Computed values

Crystal  Symmetry  Case  Theory  Remark  Result  experiment
PbMgAsO4Cl  C2/c  -  HSE06  -  electron band mass 1.90 m_0  -
TiTaC  R3m  Nb substituting for Ta (site 1 of 2), 1 in 8  PBEsol  -  DOS near EF (about ±0.4 eV) 0.665 states/eV per atom  -
intermetallic Ta2NbW13  Amm2  -  MACE-MPA-0 (machine-learned potential)  -  mean atomic volume 16.4 Å3/atom  -
L12 TaIr3  Pm-3m  -  r2SCAN  -  DOS near EF (about ±0.4 eV) 0.352 states/eV per atom; Hill shear modulus 227.7 GPa; isotropic Young's modulus in the Voigt–Reuss–Hill (VRH) scheme 562.0 GPa; elastic tensor component C11 583.1 GPa; elastic tensor component C12 236.1 GPa; elastic tensor component C44 273.2 GPa  -
Heusler TaCo2Al  -  -  PBEsol+DMFT  -  computed band gap Eg 0.00 eV  -
magnesium vanadium iodide MgVI4  P2/m  sheet, 1 layer  HSE06+D3  -  net magnetic moment μ 0.50 μ_B/atom  -
titanium tin sulfide TiSnS4  P2221  neutral S on the Sn site, 24-atom cell, from the pure elements  AM05  doubtful: it includes the strain energy of another functional's geometry  E_f 1.56 eV  -
TaSn2S4Se2  -  Te substituting for S (next to 3 Sn) in a sheet, 1 in 12  PBEsol  -  DOS near EF (about ±0.4 eV) 0.252 states/eV per atom  -
intermetallic Ba5Ag(101)  P4/mmm  8.1 Å film  r2SCAN  -  DOS near EF (about ±0.2 eV) 1.890 states/eV per atom  -
TaRu2Fe  Fm-3m  -  r2SCAN  doubtful: two programs disagree under PBEsol  DOS near EF (about ±0.4 eV) 0.401 states/eV per atom  -
HfTiS2Se2  Pm  -  HSE06+D3  -  computed minimum direct band gap 0.646 eV  -
intermetallic Pd5Sn  C2/m  -  r2SCAN  -  a-axis length 8.678 Å; b lattice parameter 4.037 Å; unit cell dimension c 5.581 Å  -
titanium tantalum oxide TiTaO4  P21/c  -  r2SCAN  -  a-axis length 5.606 Å; b lattice parameter 4.716 Å; unit cell dimension c 5.636 Å; mass density 7.145 g cm⁻³; average nearest-neighbor distance ⟨dNN⟩ 1.982 Å; β angle of the conventional unit cell 114.0 °  -
AgF  P63/mmc  -  PET-MAD-S 1.6 (machine-learned potential)  -  E_f -1.17 eV per atom  AgF (Fm-3m): formation enthalpy = -204.6 kJ/mol (298 K)
SrCoSeO6  P312  -  PBEsol  -  DOS near EF (about ±0.4 eV) 0.401 states/eV per atom; spin polarization ratio near the Fermi energy -71.86 %; largest local spin magnetic moment μ_spin 0.664 μB  -
intermetallic Ir2CoNi  -  (100) film, about 7 Å thick  r2SCAN  doubtful  WF 5.13 eV  -
strontium bismuth oxide SrBi2O4  C2/m  -  M08-HX  -  computed widest band gap in the vicinity of the Fermi level 6.442 eV; computed ε(lowest unoccupied) − ε(highest occupied) 6.442 eV  -
intermetallic Ti2Rh(110)  I4/mmm  8.6 Å film  HSE06  -  computed band gap Eg 0.00 eV  bulk Ti2Rh (phase not stated): band gap = 0 eV (a metal, no gap)
intermetallic La2Zn4GaAl3  P-4m2  neutral Ga on the Zn site (site 3 of 3), 30-atom cell, from the pure elements  PBEsol  -  E_f -0.26 eV  -
α-GeSe  Pnma  Si substituting for Ge, 1 in 16  PET-OMAD-S (machine-learned potential)  doubtful: it includes the strain energy of another functional's geometry  ΔE_sub 0.39 eV  -
intermetallic FeNi6  I4/mmm  -  EAM (force field)  -  elastic tensor component C44 157.9 GPa; νH 0.286; polycrystalline longitudinal sound velocity 6.254 km s⁻¹; vt (polycrystal) 3.423 km s⁻¹; Debye temperature (elastic) 515.4 K  -
Mg3SSe2  Cc  Cl substituting for S, 1 in 6  r2SCAN  -  a-axis length 7.168 Å; b lattice parameter 12.42 Å; unit cell dimension c 7.168 Å; avg. dopant–NN distance (4 neighbors) 2.650 Å; ΔV/V (per-atom volumes) 0.575 %  -
mercury zinc selenide HgZn2Se3  Cc  Bi substituting for Hg, 1 in 6  LDA  doubtful: it includes the strain energy of another functional's geometry  ΔE_sub 1.40 eV  -
niobium telluride Nb5Te  C2/m  I substituting for Te, 1 in 4  optB88-vdW  -  DOS near EF (about ±0.4 eV) 0.832 states/eV per atom  -
TaRu5Si4  P4/mmm  (101) surface, 5.7 Å film  HSE06  -  WF 4.61 eV  -
titanium selenide Ti5Se4  I4/m  Ru substituting for Ti (7-fold site), 1 in 15  MS-B86bl  -  DOS near EF (about ±0.4 eV) 0.669 states/eV per atom  -
intermetallic RhPd4Zn5  P4/mmm  -  PET-OMAD-S (machine-learned potential)  -  lowest ω_opt(Γ) (< 0 if imaginary) 62.77 1/cm  -
calcium tantalum platinum germanide Ca2TaPt3Ge4  C222  Al substituting for Ge (site 3 of 3), 1 in 12  vdW-DF3-opt2  -  ΔE_sub 0.64 eV  -
potassium iron molybdenum oxide KFeMo2O8  P-3m1  (10-10) face, 14.8 Å film  LDA+U  -  conduction band minimum below the vacuum level 4.88 eV  -
CdHgMg2SSe3  Cm  -  HSE06  -  E_f -0.97 eV per atom  -
sodium cadmium arsenide Na4CdAs2  R-3m  (11-20) face, 12.8 Å film  LDA  doubtful: it includes the strain energy of another functional's geometry  surface energy 0.43 J m-2  -
GeP  R-3m  sheet, 4 layers  HISS  -  conduction band minimum below the vacuum level 4.58 eV  -